1. BaSrMnO4 (No. 107): hybrid DFT (HSE06) lattice constant a 3.844 Å, lattice constant c 12.92 Å, density 5.982 g/cm³, mean distance to the nearest neighbour 2.114 Å
2. Cu3SbTe4 (No. 121), biaxially strained by +3% in the (001) plane: hybrid DFT (HSE06) calculated band gap 0.00 eV